First-principles data

PBE+D3 gives the (10-10) surface of wurtzite InN [P63mc] (12.3 Å film) an EA of 4.79 eV. Experimentally, InN (P63mc) has an electron affinity of 5.8 eV (approximate).

HSE06@PBE predicts that the (0001) surface of beta-Si3N4 [P63/m] (7.3 Å film) has an EA of 3.41 eV. In the lab, Si3N4 (amorphous) shows an electron affinity of 2.1 eV.

DFT-r2SCAN predicts that a (110) film of MgO (about 10 Å thick, with Zn for the outermost Mg) has an EA of 4.26 eV.

LAK gives an isolated sheet of hexagonal carborundum (SiC) [P-6m2, No. 187] (2 layers thick) (remark: doubtful) an EA of 2.93 eV. Measurements on SiC (4H, P63mc) find an electron affinity of 3.7 eV.

DFT-PBE gives the (100) surface of KLi2PS4 [I-42m] (9.8 Å film) an EA of 3.21 eV.

DFT-PBE gives an isolated sheet of Ge2PBr an EA of 4.33 eV.

PBE+D3(BJ) predicts that the (110) facet of cubic caesium iodide (CsI) [Fm-3m, No. 225] (thickness t = 13.5 Å) has an EA of 1.60 eV. Experimentally, CsI (Pm-3m) has an electron affinity of 0.1 eV.

DFT-PBE gives an isolated sheet of TiCrBr3Cl3 (remark: doubtful) an EA of 4.97 eV.

HSE06@PBE gives the (100) facet of monoclinic ordered Si1.5Ge0.5C [C2, No. 5] (thickness t = 14.9 Å) an EA of 4.73 eV.

DFT (LDA) predicts that an isolated sheet of rhombohedral ordered GaSe0.5S0.5 [R3m, No. 160] (2 layers thick) (remark: doubtful) has an EA of 4.17 eV.

HSE06@PBE gives the (010) surface of Ta2O5 [Cmmm] (19.5 Å film) an EA of 3.99 eV. In experiments on Ta2O5 (phase not stated), the electron affinity is 3.3 eV.

DFT-PBE predicts that a (11-20) film of CaAl2Si2 (about 8 Å thick, with Sr for the outermost Ca) has an EA of 3.13 eV.

DFT (LDA) predicts that an isolated sheet of trigonal ordered PtSe0.25S1.75 [P3m1, No. 156] (2 layers thick) (remark: doubtful) has an EA of 4.87 eV.

PBE+U gives the (100) facet of monoclinic sodium cuprate(III) (NaCuO2) [C2/m, No. 12] (thickness t = 5.7 Å) an EA of 5.06 eV.

DFT-PBEsol predicts that the (110) facet of monoclinic Sn7S2Se5 [C2/m, No. 12] (thickness t = 8.1 Å) has an EA of 4.15 eV.

r2SCAN+D3(BJ) gives an isolated sheet of monoclinic zirconium tin sulfide (ZrSn2S6) [C2/m, No. 12] (thickness 1 layer) an EA of 5.61 eV.

DFT-HSE06 predicts that the (100) surface of SiSn [Imm2] (8.4 Å film, hydrogen-capped) has an EA of 3.17 eV.

DFT (LDA) gives the (0001) facet of 4H-germanium [P6_3/mmc, No. 194] (slab thickness 20.0 Å, H-passivated) an EA of 3.49 eV.

DFT-PBE predicts that the (001) facet of theta-aluminum(III) oxide [C2/m, No. 12] (thickness t = 22.0 Å) has an EA of 3.70 eV. Experiment gives Al2O3 (amorphous) an electron affinity of 3 eV.

SCAN gives the (001) facet of columbite titanium(IV) oxide (thickness t = 4.9 Å) an EA of 4.50 eV. Experimentally, TiO2 (rutile, P42/mnm) has an electron affinity of 4 eV (single crystal, derived from Au barrier height, assuming effective mass 9 m0, Au Schottky barrier).

DFT-PBE gives a (110) film of CdTe (about 12 Å thick) an EA of 4.05 eV.

DFT-PBEsol gives the (010) surface of InSc2BN4 [Cm] (5.2 Å film) (remark: doubtful: the cells may differ in a second way, such as a distortion that only some of them made, so their differences needn't come from the stated change) an EA of 3.32 eV.

MS2 predicts that the (110) facet of zinc blende gallium monoarsenide [F-43m, No. 216] (thickness t = 4.0 Å) has an EA of 3.69 eV. Measurements on it find an electron affinity of 4.07 eV (single crystal, (110) face, photoelectric threshold minus gap).

RPBE+D3 gives an isolated sheet of rhombohedral BiSbTe3 [R3m, No. 160] (thickness 1 layer) an EA of 3.86 eV.